| Formula | System | Method | Remark | Result |
|---|---|---|---|---|
| bare (0001) face of ruthenium | (1,3-cyclohexadiene)(p-cymene)ruthenium adsorbed on a full inhibitor layer of (dimethylamino)trimethylsilane (bound by SiMe3(NMe2) → SiC5H14N* + ½ H2; 1.9 per nm²), less one molecule per cell,, in-plane cell area 1.57 nm² | optB88-vdW//r2SCAN+rVV10 | not checked against measurements | adsorption energy of the intact molecule, negative when bound -1.74 eV |
| S⁻ formation from gas-phase MgS by electron attachment with loss of atomic Mg | - | ωB97M-V//ωB97X-D3(BJ) | not checked against measurements | thermochemical reaction threshold ΔE(0 K) -0.16 eV |